| Crystal | Symmetry | Method | ΔEf [eV/atom] |
|---|---|---|---|
| copper(II) niobate (CuNb2O6) | P-1 | r2SCAN+U | -2.49 |
| Ba2NiRh2 | Immm | r2SCAN meta-GGA | -0.10 |
| Nb5Ru6Zn | Cmmm | r2SCAN meta-GGA | -0.31 |
| BaCuFeF7 | C2 | r2SCAN+U | -2.91 |
| Sr4Cu6F19 | I23 | r2SCAN+U | -2.80 |
| RbUCl6 | R-3m | r2SCAN+U | -2.02 |
| HfTi2NbC4 | P2/m | r2SCAN meta-GGA | -0.92 |
| La2Ru2Al | Cmce | r2SCAN meta-GGA | -0.45 |
| YAu8In2 | C2/m | r2SCAN meta-GGA | -0.35 |
| Pd2Pt2Cu | R-3m | r2SCAN meta-GGA | 0.00 |
| TlPu2I6 | P-31m | r2SCAN+rVV10 | -1.27 |
| K5V3Br12 | P-62m | r2SCAN+U+rVV10 | -1.56 |
| Y3Au2In2 | Cmmm | r2SCAN meta-GGA | -0.78 |
| TiCo6Al5 | Cmmm | r2SCAN meta-GGA | -0.54 |
| WRh6Pt2 | C2/m | r2SCAN meta-GGA | -0.16 |
| Ni5Pt4Au | P4/mmm | r2SCAN meta-GGA | -0.08 |
| Fe6CoRu | R-3m | r2SCAN meta-GGA | -0.03 |
| Sr3Ag3Al8 | Immm | r2SCAN meta-GGA | -0.25 |
| Rb3Cu8S6 | C2/m | r2SCAN meta-GGA | -0.61 |
| Sr2Cu2GaAlO7 | Ima2 | r2SCAN meta-GGA | -2.20 |
| Ca2LaAg | P4mm | r2SCAN meta-GGA | -0.12 |
| La4NiSn8 | Pmm2 | r2SCAN meta-GGA | -0.71 |
| LuCm(PO4)2 | I-4m2 | r2SCAN meta-GGA | -3.19 |
| NiPdAgIn | F-43m | r2SCAN meta-GGA | -0.16 |
| Cs2Mg3H8 | C2/m | r2SCAN meta-GGA | -0.29 |
| Y4InTe2 | Cmcm | r2SCAN+rVV10 | -1.02 |
| Hf2Ta2Al3 | P6/mmm | r2SCAN meta-GGA | -0.41 |
| Sr6Nb7O21 | R-3 | r2SCAN meta-GGA | -3.12 |
| Na3LiZr2Se6 | C2/m | r2SCAN meta-GGA | -1.55 |
| CaAg2IrF8 | P2/m | r2SCAN meta-GGA | -2.12 |
| Rb4AgPu3O12 | I4/m | r2SCAN+U | -2.29 |
| NaIn2VCl6 | Pnnm | r2SCAN+U+rVV10 | -1.39 |